First-principles data

The reaction Hf(NMe2)4 → C8H23HfN4* + H* (by C-H scission; Hf(NMe2)4 = tetrakis(dimethylamido)hafnium) at a full inhibitor layer of (dimethylamino)trimethylsilane (bound by SiMe3(NMe2) → SiC5H14N* + ½ H2; 2.0 per nm²), less one molecule per cell, on Mo (110), bare (A = 1.54 nm² per cell) was studied in r2SCAN+rVV10, where its Bader charge of the reacting Mo atom at the transition state equals 0.16 e, its Bader charge of the reacting C atom at the transition state equals 0.11 e and its Bader charge of the reacting H atom at the transition state equals -0.17 e.

The reaction MoOF3* + H2 → MoHOF2* + HF on amorphous SiO2 surface of 4.1 OH/nm² carrying the O-MoOF3* product of the MoOF4 step O-H* + MoOF4 → O-MoOF3* + HF (A = 1.45 nm² per cell) was studied in r2SCAN+rVV10 (remark: one patch of a glass that a learned potential made; the slab has a lower form), where its Bader charge of the reacting Mo atom at the transition state equals 2.86 e and its Bader charge of the reacting F atom at the transition state equals -0.64 e.